MgHgGe2As3P (P1) by HISS → electron band mass 0.09 m_0
scandium indium nitride ScInN2 (P4/nmm) by LMBJ → electron band mass 0.47 m_0
copper yttrium telluride CuYTe2 (R3m) by WC (remark: doubtful: the gap is so narrow that the bands may be inverted) → electron band mass 2.74 m_0
beryllium zinc mercury telluride BeZn2HgTe4 (P-42m) by TM (remark: doubtful) → electron band mass 0.16 m_0
sodium lithium selenide NaLi3Se2 (P-4m2) by PBEsol → electron band mass 0.27 m_0
CNAS (Ca3Al3Si2NbO14) by r2SCAN+D3(BJ) (remark: doubtful) → electron band mass 2.96 m_0
Sc3Cu3SiSe8 (P-4) by PBEsol → electron band mass 0.51 m_0
magnesium zinc selenide MgZn2Se3 (P3m1) by r2SCAN → electron band mass 0.15 m_0
ZnBeCd2S3Se (Pm) by mBJ → electron band mass 0.27 m_0
Li4H2O2BrCl (Pm) by vdW-DF-C09 → electron band mass 0.46 m_0
ZnTiIrGa (F-43m) by PBEsol → electron band mass 1.64 m_0
RbNaTeSe (P3m1) by N12-SX → electron band mass 0.21 m_0